## Ta-decorated Σ13 [-111](431) symmetrical tilt boundary in fcc copper, 1.02 solute atoms per nm²
RPBE results
remark: the same calculation in r2SCAN missed its lab check
segregation energy at the most stable site, relative to the most stable site in bulk Cu (negative = bound): -0.57 eV